Calculated properties

Formula	Case	Functional	Remark	Adsorption energy (negative if bound) [eV]
acetylacetone (enol) adsorbed on bare Ag(111)	coverage 0.87 per nm², intact	r2SCAN+rVV10	this method missed its lab check	-0.80
BH3 coadsorbed with acac on Rh(211) (acac preadsorbed at 1.7 nm⁻²)	1.78 nm² cell, acac: acetylacetonate	r2SCAN+rVV10//rev-vdW-DF2	the same calculation in rev-vdW-DF2 missed its lab check on clean surfaces; the slab's lower magnetic state isn't used	-3.02